First-principles data

Compound  Symmetry  System  Method  Remark  Result
Bi-doped Ge (Fd-3m, 3.12 at.% substitutional Bi, 1.4×10²¹ cm⁻³)  -  periodic array of neutral dopants, at the undoped r2SCAN lattice, conduction band edge taken at L  r2SCAN  not checked against measurements  (E_F − E_CBM)_SOC − (E_F − E_CBM)_noSOC for the rigid-band pristine host with the same number of electrons 0.000 eV
single adsorbed tungsten atom on (0001)-oriented ruthenium strained 1.5% in biaxial tension  -  -  r2SCAN+rVV10  this method missed its lab check on metal adatoms  adsorption energy relative to the free atom (negative = bound) -6.982 eV
the reaction SiH2N(CH3)2* → SiHN(CH3)2* + H* on Ni/Si-terminated NiSi(010) (axes b < a < c)  -  -  rev-vdW-DF2  -  Si-H bond length in the transition state (breaking bond) 2.54 angstrom; absolute value of the transition-state imaginary frequency, frozen slab 253 cm-1; Q_ads^TS (Bader, net) -0.27 e; ZPE correction to the forward barrier -0.07 eV
clean anatase TiO2(101) surface  -  reaction SiMe3(NMe2) → SiMe3* + NMe2* (dissociative adsorption), 1.16 nm² cell  rev-vdW-DF2//r2SCAN+rVV10  r2SCAN+rVV10 missed its lab check on barriers  activation barrier relative to the adsorbed state 0.82 eV; saddle-point energy relative to the separated reactants -0.19 eV; ΔE‡_rev 0.83 eV; overall reaction barrier, maximum energy rise from any state to a subsequent state 0.82 eV
amorphous In-Ga-Zn oxide (In:Ga:Zn = 4:1:1)  -  In atom (bonded to 6 O at 2.08 to 2.41 Å), defect-free, quenched sample 3  r2SCAN with semicore states  such values missed their lab check, which had only other elements; a learned potential made the glass  nuclear quadrupole interaction constant C_Q(¹¹⁵In) -131 MHz
trigonal Pt2Al3  P-3m1  Pt_i  r2SCAN  this method missed its lab check on diffusion in compounds  in-plane migration energy E_m (⊥ c) 2.31 eV; basal-plane diffusion activation energy Q, E_f + E_m, stoichiometric composition at 300 °C 3.79 eV
gas-phase dissociation SiF2(SMe) → SiF(SMe) + F  -  -  B2GP-PLYP-D3(BJ)//ωB97X-D3(BJ)  not checked against measurements  energy required to break the bond at T = 0 K 4.63 eV
aqueous cleavage of the Si-Si bond of SiH-Si across the dimer of a nine-atom cage cut from Si(100) and capped with H (a cluster model of silicon) by F⁻  -  3 further explicit waters, etchant at 1 mol/L, associative path  ωB97M-V/C-PCM//B3LYP-D4  this method missed its lab check  ΔG‡(25 °C, largest rise from reactants or any earlier minimum) 78.8 kJ mol⁻¹; log10(k_Eyring/s⁻¹) per bond at 25 °C with 1 mol/L etchant -1.0
oxidation of the silicon model compound SiH(SiH3)2–H at the Si–H bond with HO2⁻ in water  -  no further explicit waters, etchant at 1 mol/L  ωB97M-V/SMD//B3LYP-D4  this method missed its lab check; with so few waters the separated reactants lie too high, so the etchant seems too reactive  reactant complex (RC) electronic energy relative to infinitely separated reactants -11.2 kJ mol⁻¹; electronic energy of the post-reactive complex measured from the reactants at infinite separation -470.0 kJ mol⁻¹
a free-standing (112) film of 8 cation layers cut from tetragonal (P42/nmc) Hf0.5Zr0.5O2  -  indexed on a 3.6 × 3.6 × 5.2 Å cell, Hf and Zr in alternate planes, 2×1 cell, bare  LDA on r2SCAN+rVV10 geometries  not checked against measurements; it may have no barrier to the lower form; only metastable  γ_surf (mean of both faces) 1.88 J/m2; energy with respect to the bulk monoclinic (P21/c) phase 623.7 meV per cation; magnitude of the vacuum-level step across the film 0.00 eV
Si(100)-(2×1), with one Cl on each dimer atom  -  etch step Cl2(g) → Cl (held as an anion, near the surface but with no covalent bond to it) + Cl (on the site's own Si and its neighbour Ge), with the surface's Si-Ge (the named bond) parted (the first reaction of Cl2 near the Si-Ge dimer bond of (*Ge)2(*GeCl)SiCl; Ge in place of three of the site's Si neighbours), 1.18 nm² cell  transition-state theory on RPBE//r2SCAN+rVV10  r2SCAN+rVV10 missed its lab check on barriers; another bond may react more easily  log10(rate/s⁻¹) per free site, from the gas at 1 Torr and 25 °C -18.7; log10(rate/s⁻¹) per free site, from the gas at 1 Torr and 250 °C -9.6; log10(rate/s⁻¹) per free site, from the gas at 1 Torr and 600 °C -4.6
O⁻ production by DEA to gas-phase HfOI with HfI as the neutral fragment  -  -  r2SCAN-D4//ωB97X-D3(BJ)  not checked against measurements  thermochemical threshold at 0 K 6.53 eV
CdS  P63mc  extrinsic stacking fault on (0001)  LDA on r2SCAN geometries  -  −eΔφ across the fault, going toward the cation face (φ = electrostatic potential) -0.092 eV
CH3NH2 adsorbed on the Mo (111) facet  -  -  optB88-vdW//rev-vdW-DF2  the same calculation in rev-vdW-DF2 missed its lab check  adsorption energy (negative values indicate binding) -1.28 eV; ΔE_form with CH4, NH3 and H2 gases as the energy reference -0.25 eV
Ti(C2H4)Cl3* on γ-TiAl(110) with Al termination  -  -  rev-vdW-DF2  -  shortest Ti–Al bond length between adsorbate and surface 2.71 angstrom; minimum Ti(ads)-Ti(surf) bond distance 2.74 angstrom; shortest C–Al bond length between adsorbate and surface 2.06 angstrom; shortest Cl–Al bond length between adsorbate and surface 2.33 angstrom; d(Ti–C) in the adsorbate 2.38 angstrom; d_C–C of the adsorbed species 1.53 angstrom
H3PO4-induced splitting of SiF3-OSi(OH)3 (SiO2 model cluster) at its Si–O bond with H3O⁺ as co-reactant under aqueous conditions  -  3 further explicit waters, etchant at 1 mol/L, its parts already together, associative path  PBE0-D3(BJ)/SMD//B3LYP-D4  this method missed its lab check; in ωB97M-V/SMD it lies below a neighboring minimum, so is no barrier from that side; a structure keeps a stray imaginary mode; the vibrations don't confirm a saddle  Gibbs energy ΔG of transition state 3 (hydrogen transfer step) with respect to infinitely separated reactants at 25 °C 39.4 kJ mol⁻¹
H⁻ production by DEA to gas-phase ZrHF3 with ZrF3 as the neutral fragment  -  -  ωB97M-V//ωB97X-D3(BJ)  not checked against measurements  thermochemical threshold at 0 K 2.39 eV
clean Si-Co-Si trilayer-terminated CoSi2(111)  -  C atom (in C6H18N3Sn; bonded to 3 H and N; one of 6 alike) of reacted Sn(NMe2)4 (split into C6H18N3Sn (on Co and Si) and C2H6N (on Si)), coverage 0.91 per nm²  RPBE ΔSCF on r2SCAN+rVV10 geometries  its lab check passed, but had no case like this; other products may be lower  E_B(C 1s) (E_F = 0, calibrated to one experimental line) 285.56 eV
TiN(111) bearing a full monolayer of O on the next N sites, one third of them capped with H, vs. amorphous SiO2 at 4.1 OH/nm²  -  initial uptake of WF6 with no inhibitor, precursor at 10 Pa  transition-state theory on optB88-vdW//r2SCAN+rVV10 (no better than guessing on published processes)  r2SCAN+rVV10 missed its lab check on sticking probabilities; first steps on ideal surfaces, not a film's selectivity; one patch of a glass that a learned potential made; the slab has a lower form; this approach missed its lab check on selectivity  log₁₀ of the uptake-rate ratio of oxidized TiN to SiO2 at 250 °C 3.7; log₁₀ of the uptake-rate ratio of oxidized TiN to SiO2 at 400 °C 3.1; log₁₀ of the uptake-rate ratio of oxidized TiN to SiO2 at 550 °C 2.8
Pca2₁ HfO2 with 6.25% Gd on cation sites, compensated by vacancies on 1.56% of O sites  -  (111) film at -2% biaxial strain, one quasi-random Hf30Gd2O63 cell  HSE06 on r2SCAN+rVV10 geometries  not checked against measurements; 4f levels left out  calculated bandgap energy (counting any defect levels) 4.85 eV
the gas-phase dissociative ionization e⁻ + PF2Br → PF2⁺ + Br + 2 e⁻  -  -  ωB97M-V//ωB97X-D3(BJ)  not checked against measurements  thermochemical threshold at 0 K 11.68 eV
H3PO4-promoted Si–N hydrolysis of the silicon nitride model cluster Si(NH2)2(OH)-NH2 in water  -  3 further explicit waters, etchant at 1 mol/L, a second alternative to the lowest path found, associative path  PBE0-D3(BJ)/SMD//B3LYP-D4  this method missed its lab check; ωB97M-V's Si-N barriers are far below those from measured etch rates  ΔG‡(25 °C, largest rise from reactants or any earlier minimum) 35.6 kJ mol⁻¹
dissociation of adsorbed CHCHCHCHC into CCHCHCHC* and H* on Al-terminated θ-CuAl2(001)  -  -  optB88-vdW//rev-vdW-DF2  the same calculation in rev-vdW-DF2 missed its lab check  forward activation barrier from the adsorbed reactant 0.88 eV
gaseous IrH(PF3)4⁺  -  doublet, cation of: hydridotetrakis(trifluorophosphine)iridium  ωB97X-D3(BJ)  -  largest phosphorus–iridium–phosphorus bond angle 156 °
Ta2Se  P4/nmm  r2SCAN structure  r2SCAN  without dispersion, so weakly bound layers or chains may lie too far apart  average Fermi velocity 3.23 ×10⁵ m/s
monolayer of MoS2  -  one impact of a neutral 25 eV Ar atom, incident along the normal, aimed at a point 0.1 Å from the highest Mo atom, on a line that passes 1.77 Å from S at the top and 1.80 Å from S at the top, slab at 0 K, depths below the host's highest atom, negative above it  r2SCAN molecular dynamics  one trajectory, not a mean  change in potential energy ΔU at t = 164.4 fs 10.83 eV; change in potential energy ΔU at t = 374.3 fs 12.62 eV
2-atom Cu nucleus on a Pt(111) substrate  -  lowest form found, unreacted with the surface  PBEsol  the same calculation in r2SCAN+rVV10 missed its lab check  island binding energy per atom with respect to well-separated adatoms (> 0 if bound) 0.06 eV; reaction energy for cluster(N) → cluster(N−1) + isolated adatom, all adsorbed 0.12 eV; energy per atom relative to the bulk metal 0.42 eV; average energy per atom needed to remove all atoms of the cluster from the surface to vacuum as free atoms 3.66 eV
CH2CO* dissociation to CH2C* + O* at the (211) surface of rhodium  -  -  rev-vdW-DF2  -  C-O bond length in the transition state (breaking bond) 1.88 angstrom; absolute value of the transition-state imaginary frequency, frozen slab 449 cm-1; Q_ads^TS (Bader, net) -0.83 e; ZPE correction to the forward barrier -0.04 eV
the Σ19 (331)[1-10] symmetric tilt grain boundary in bcc W  -  -  r2SCAN  this method missed its lab check  grain boundary energy 2.812 J/m2; V_xs/A 0.24 angstrom
gaseous [Cu(triaz)]2  -  triaz: 1,3-diisopropyltriazenido  ωB97M-V//PBE0-D3(BJ)  -  ground-state spin multiplicity 1
ZnO  -  F_O–N_O, charge +1, spin 1/2, about Cs symmetry, nucleus: N with 4 Zn at 1.91 to 2.04 Å, part of the defect and with the most spin  DD-PBE0 on HSE06 geometries  -  ¹⁴N isotropic hyperfine coupling constant 18.9 MHz; ¹⁴N anisotropic hyperfine constant b (A∥ = a + 2b) 31.3 MHz; ¹⁴N nuclear quadrupole coupling constant 5.42 MHz; net spin within the atom's Voronoi cell 0.676 electrons
gas-phase reaction BEt3 → BEt2 + Et  -  -  a collision-limit estimate on PBE0-D3(BJ)  not checked against measurements  log10 of the upper limit to the high-pressure-limit rate constant (s⁻¹) at 200 °C -23.4; log10 of the upper limit to the high-pressure-limit rate constant (s⁻¹) at 300 °C -15.7; log10 of the upper limit to the high-pressure-limit rate constant (s⁻¹) at 400 °C -10.2